First-principles data

We ran PBEsol+DMFT on C15 TaV2 [Fd-3m] (-3% uniaxial strain along [110]) and found that its largest lasting moment of a d shell in the paramagnet is 0.218 μB, its largest instantaneous moment of a d shell is 1.868 μB and its mass enhancement of the quasiparticles is 1.182. We ran PBEsol+DMFT on WNiSe4 [P2/c, #13] and found that its largest lasting moment of a d shell in the paramagnet is 0.126 μB, its largest instantaneous moment of a d shell is 0.960 μB and its mass enhancement of the quasiparticles is 1.122. When CuCo3Ca2 [R-3m, #166] (constrained to the Ca2Co3Au lattice) is calculated with PBEsol+DMFT, the largest lasting moment of a d shell in the paramagnet is 1.009 μB, the largest instantaneous moment of a d shell is 1.615 μB and the mass enhancement of the quasiparticles is 3.695. We ran PBEsol+DMFT on AlB2-type NbB2 [P6/mmm] (-1.6% biaxial strain in the (10-10) plane) and found that its largest lasting moment of a d shell in the paramagnet is 0.042 μB, its largest instantaneous moment of a d shell is 1.676 μB and its mass enhancement of the quasiparticles is 1.060. When Fe2SrO6 [P-31m, #162] is calculated with PBEsol+DMFT (remark: not the ground state), the largest lasting moment of a d shell in the paramagnet is 2.802 μB and the largest instantaneous moment of a d shell is 3.074 μB. When Ti2CSb [P63/mmc, #194] is calculated with PBEsol+DMFT, the largest lasting moment of a d shell in the paramagnet is 0.109 μB, the largest instantaneous moment of a d shell is 1.583 μB and the mass enhancement of the quasiparticles is 1.119. We ran PBEsol+DMFT on Hf5TiS6 [P-62m] and found that its largest lasting moment of a d shell in the paramagnet is 0.074 μB, its largest instantaneous moment of a d shell is 1.576 μB and its mass enhancement of the quasiparticles is 1.044. When CoMn2Ge [F-43m, #216] (-1.5% uniaxial strain parallel to [001]) is calculated with PBEsol+DMFT, the largest lasting moment of a d shell in the paramagnet is 3.315 μB and the largest instantaneous moment of a d shell is 3.521 μB. When Fe2CoPtNi2 [P4mm] (-0.8% biaxial strain in the (110) plane) is calculated with PBEsol+DMFT, the largest lasting moment of a d shell in the paramagnet is 2.425 μB and the largest instantaneous moment of a d shell is 2.703 μB. We ran PBEsol+DMFT on Al2PtV [P4/mmm, #123] and found that its largest lasting moment of a d shell in the paramagnet is 1.144 μB, its largest instantaneous moment of a d shell is 2.189 μB and its mass enhancement of the quasiparticles is 2.128. When TiAl3-type Ga3Nb (uniaxial strain ∥ [001]: +1.6%, transverse dimensions constant) is calculated with PBEsol+DMFT, the largest lasting moment of a d shell in the paramagnet is 0.070 μB, the largest instantaneous moment of a d shell is 1.715 μB and the mass enhancement of the quasiparticles is 1.090. We ran PBEsol+DMFT on chromium diselenide [Cmcm, #63] and found that its largest lasting moment of a d shell in the paramagnet is 0.222 μB and its largest instantaneous moment of a d shell is 2.102 μB. We ran PBEsol+DMFT on GaFe [Cmcm, #63] (remark: not the ground state) and found that its largest lasting moment of a d shell in the paramagnet is 1.591 μB, its largest instantaneous moment of a d shell is 2.215 μB and its mass enhancement of the quasiparticles is 3.837. We ran PBEsol+DMFT on TiNbWAg [Pmmm] and found that its largest lasting moment of a d shell in the paramagnet is 0.156 μB, its largest instantaneous moment of a d shell is 1.748 μB and its mass enhancement of the quasiparticles is 1.115. We ran PBEsol+DMFT on AlCo4La [Cmmm, #65] and found that its largest lasting moment of a d shell in the paramagnet is 0.768 μB, its largest instantaneous moment of a d shell is 1.590 μB and its mass enhancement of the quasiparticles is 2.363. We ran PBEsol+DMFT on FeCrTa2 [Fm-3m, #225] and found that its largest lasting moment of a d shell in the paramagnet is 0.258 μB, its largest instantaneous moment of a d shell is 1.771 μB and its mass enhancement of the quasiparticles is 1.298. We ran PBEsol+DMFT on AlPd2Ta [P4/mmm, #123] and found that its largest lasting moment of a d shell in the paramagnet is 0.000 μB, its largest instantaneous moment of a d shell is 0.747 μB and its mass enhancement of the quasiparticles is 1.011. We ran PBEsol+DMFT on titanium disulfide [Pbcn, #60] and found that its largest lasting moment of a d shell in the paramagnet is 0.000 μB and its largest instantaneous moment of a d shell is 1.427 μB. We ran PBEsol+DMFT on HfRhP [P-62m] and found that its largest lasting moment of a d shell in the paramagnet is 0.069 μB, its largest instantaneous moment of a d shell is 1.195 μB and its mass enhancement of the quasiparticles is 1.066. We ran PBEsol+DMFT on cubic perovskite NbBaO3 [Pm-3m, #221] and found that its largest lasting moment of a d shell in the paramagnet is 0.184 μB, its largest instantaneous moment of a d shell is 1.488 μB and its mass enhancement of the quasiparticles is 1.237. We ran PBEsol+DMFT on Ru2CuAl3 [P4/mmm] and found that its largest lasting moment of a d shell in the paramagnet is 0.045 μB, its largest instantaneous moment of a d shell is 1.354 μB and its mass enhancement of the quasiparticles is 1.079. We ran PBEsol+DMFT on Al3RhIr2 [Cmmm, #65] (biaxially strained by +2% in the (001) plane) and found that its largest lasting moment of a d shell in the paramagnet is 0.093 μB, its largest instantaneous moment of a d shell is 1.122 μB and its mass enhancement of the quasiparticles is 1.066. When V3Mg2O8 [P63mc, #186] is calculated with PBEsol+DMFT, the largest lasting moment of a d shell in the paramagnet is 0.719 μB, the largest instantaneous moment of a d shell is 1.585 μB and the mass enhancement of the quasiparticles is 2.299. We ran PBEsol+DMFT on TiY3N4 [Cmmm, #65] and found that its largest lasting moment of a d shell in the paramagnet is 0.092 μB, its largest instantaneous moment of a d shell is 1.352 μB and its mass enhancement of the quasiparticles is 1.109.